Calculated properties

We ran rev-vdW-DF2 on trigonal TlLu2AsSe2 (P-3m1) and found that its mass density is 8.40 g/cm3 and its energy relative to competing phases is 5 meV per atom.
We ran r²SCAN on tetragonal CaCu2Ga2 (I4/mmm) and found that its mass density is 5.78 g/cm3, its energy relative to competing phases is 28 meV per atom, its cohesive energy Ec is 3.44 eV/atom and its DOS at EF is 0.45 per eV per atom.
As measured, SnO (tetragonal, PbO (red) type, P4/nmm) has a density of 6.25 g/cm³. When hexagonal tin(II) oxide (P63cm) is calculated with optB86b-vdW, the mass density is 5.60 g/cm3 and the energy relative to competing phases is 122 meV per atom.
We ran PBE on Li7SbS2 (I41md) and found that its mass density is 2.35 g/cm3, its energy relative to competing phases is 49 meV per atom and its cohesive energy Ec is 3.03 eV/atom.